{"compound": "monoclinic zirconium dioxide", "system": "Se_O, most stable geometry for each charge state", "method": "r²SCAN", "remark": "not checked against measurements", "relaxation volume ΔV_rel of the -1 charge state, Fermi energy at the valence band edge [Å3]": 7.6, "relaxation volume in charge state -1 with the Fermi level at the conduction band minimum [Å3]": 7.5}
{"compound": "bare a-InGaZnO₄", "system": "Si atom (bonded to 3 H and N, and to O of the surface) of intact adsorbed SiH3(NMe2), adsorbed at an areal density of 0.86/nm²", "method": "r2SCAN+rVV10", "remark": "one small patch, and a learned potential made the glass; at best metastable, as a reacted form is lower", "minimum Si–H bond length [angstrom]": 1.49, "longest Si–H bond length [angstrom]": 1.61, "bonded Si–N distance [angstrom]": 1.93, "length of the Si-O bond to the substrate [angstrom]": 1.80, "height above the topmost non-hydrogen atom of the adsorbate-free surface [angstrom]": 0.5}
{"compound": "reactant complex of the gas-phase reaction Si(OCH3)3(CH2CH2CH3) + Si(OH)3(Si(OH)3) → Si(OCH3)2(Si(OH)3)(CH2CH2CH3) + Si(OH)3(OCH3)", "system": "singlet; second reactant: a molecular model of an oxygen vacancy, which is an Si-Si bond; surface modeled: silica", "method": "ωB97M-V//ωB97X-D3(BJ)", "remark": "not checked against measurements", "298 K enthalpy referenced to the isolated reactants [kJ mol⁻¹]": -51.5}
{"compound": "interstitial N₂ in amorphous InGaZnO_x (In:Ga:Zn = 4:1:1)", "system": "next to a void, where at charge 0 it settles as molecular N₂, both N atoms lacking metal bonds, Fermi level at the bottom of the conduction band, N₂ gas as the reference state", "method": "r²SCAN", "remark": "a learned potential made the glass; not checked against measurements; without dispersion; one site in one model", "charged-state formation energy (q = 0) [eV]": 1.08}
{"compound": "*AlI → *Al + *I on the mixed Al/Rh-terminated RhAl(110) surface", "method": "harmonic transition-state theory on r2SCAN+rVV10//rev-vdW-DF2", "remark": "the same calculation in rev-vdW-DF2 missed its lab check on barriers", "log10 k_f(200 °C) in s⁻¹": 7.0, "log10 k_f(300 °C) in s⁻¹": 7.9, "log10 k_f(400 °C) in s⁻¹": 8.5, "log10 k_b (s⁻¹ per site, unit coverages) at 300 °C": 8.1, "log10 of the reactive sticking probability at 300 °C": 0.0}
{"compound": "gaseous C2F4", "system": "name: tetrafluoroethylene", "method": "binary-encounter-Bethe (BEB) theory on Hartree-Fock orbitals with an ωB97M-V threshold", "remark": "not checked against measurements", "total ionisation cross section σ_ion for 100 eV electrons [Å²]": 6.60, "total ionisation cross section σ_ion for 200 eV electrons [Å²]": 6.19, "total ionisation cross section σ_ion for 500 eV electrons [Å²]": 4.16, "total ionisation cross section σ_ion for 1000 eV electrons [Å²]": 2.67}
{"compound": "OH-terminated MgO(111) (initial bridging hydroxyl density 13.1 nm⁻²) with 3.3 OH/nm² exchanged for Cl", "system": "reaction OH(surface) + HCl(g) → Cl(surface) + H2O(g), cell area 0.92 nm²", "method": "HSE06//r2SCAN+rVV10", "remark": "not checked against measurements", "integral reaction energy at this coverage, averaged from zero coverage [eV]": -0.22, "mean energy change of the reaction on going from 1.1 nm⁻² to this coverage [eV]": -0.12}
{"compound": "splitting of a free, rearranged CuClBr⁺ ion into neutral CuBr and a singly charged chlorine cation", "method": "ωB97M-V//ωB97X-D3(BJ)", "remark": "not checked against measurements; the double hybrid and the other functionals disagree", "dissociation energy D_0 [eV]": 5.50}
{"compound": "a-InGaZnO (In:Ga:Zn = 3:1:1)", "system": "Zn atom (bonded to 5 O; 2.28 Å from the defect) at interstitial H (charge -1; as a hydroxyl; nearest metals Zn at 2.3 Å, Zn at 2.4 Å, Ga at 2.5 Å, Ga at 2.6 Å and In at 2.6 Å)", "method": "r²SCAN", "remark": "not checked against measurements; a learned potential made the glass; it may ionize in a larger cell; metals trap two of the electrons, and in HSE06 such forms are almost never as stable as charge +1; without the cell's charged background, about 0.2 eV higher per unit of positive charge; with the core hole its sign may differ", "Zn 1s binding energy shift in the initial-state approximation, relative to the Zn mean in the pristine film [eV]": 0.00, "initial-state zinc 1s core-electron binding energy minus that of the same atom without the defect [eV]": 0.28}
{"compound": "bare Ru(0001)", "system": "reaction [C3H7O]* + Ru(EtCp)2 → EtCp* + [C3H7O]Ru(EtCp) (Ru(EtCp)2 = bis(ethylcyclopentadienyl)ruthenium) at a full inhibitor layer of isopropanol (bound by iPrOH → C3H7O* + ½ H2; 3.8 per nm²), 1.57 nm² cell, gas at 10 Pa", "method": "transition-state theory on rev-vdW-DF2//r2SCAN+rVV10", "remark": "not checked against measurements; from a constrained structure, not a true saddle; the products lie above the transition state; the top may be a constrained point on the way into the layer; with estimated vibrations", "log10 of the forward rate constant from the adsorbed state (s⁻¹) at 250 °C": -6.9}
{"compound": "bare Si(100), with buckled dimers (p(2×2)) versus methylated amorphous SiO2 (a model of SiOCH), with 2.8 Si-CH3 and 1.4 OH per nm²", "system": "initial uptake of methylsilane with no inhibitor, precursor at 10 Pa", "method": "transition-state theory on rev-vdW-DF2//r2SCAN+rVV10 (no better than guessing on published processes)", "remark": "this method missed its lab check on sticking probabilities; first steps on ideal surfaces, not a film's selectivity; one patch of a glass that a learned potential made; the limits are for a further step that takes 1 s or no time; the slab may have a lower form; this approach missed its lab check on selectivity; uptake on bare Si may be too low", "lower bound for the base-10 logarithm of the ratio of uptake rates on clean, unterminated Si versus SiOCH at 600 °C": 6.4, "high end of the range of log10(rate of uptake on adsorbate-free Si / rate on SiOCH) at 600 °C": 8.0}
{"compound": "a-InGaZnO (In:Ga:Zn = 1:4:1)", "system": "O atom (bonded to 1 In and 2 Ga at 1.89 to 2.22 Å), no defects, quench #2", "method": "r²SCAN", "remark": "such values missed their lab check; a learned potential made the glass", "C_Q (e²qQ/h) of ¹⁷O [MHz]": 4.91, "EFG asymmetry parameter η": 0.55}